Simulation summary

the aqueous cleavage of the Ge-N bond of Ge(OH)3-NHGe(OH)3 (a cluster model of the oxidised surface of a nitride of Ge) by H2O2 (keeping its O-O bond), 3 further explicit waters, etchant at 1 mol/L, associative path by ωB97M-V/SMD//B3LYP-D4 (remark: this method missed its lab check) -> ΔE‡_elec(gas) contribution to ΔG‡ (25 °C) -50.3 kJ mol⁻¹, implicit solvation contribution to the free energy barrier at 25 °C 44.3 kJ mol⁻¹, zero-point correction to the Gibbs free energy barrier at 25 °C 2.7 kJ mol⁻¹, thermal enthalpy contribution to ΔG‡ at 25 °C -5.3 kJ mol⁻¹, −TΔS‡ at 25 °C 66.4 kJ mol⁻¹
diamond cubic Si (space group Fd-3m), Bi on Si's site next to C on Si's site, charge +1, C3v symmetry, local vibrational mode: the only one, 2-fold degenerate by r2SCAN meta-GGA -> mode frequency (harmonic) 631 cm-1, harmonic vibrational frequency (64-site supercell, single k-point) 632 cm-1, harmonic vibrational wavenumber after ¹²C → ¹³C isotopic substitution of the defect's C 612 cm-1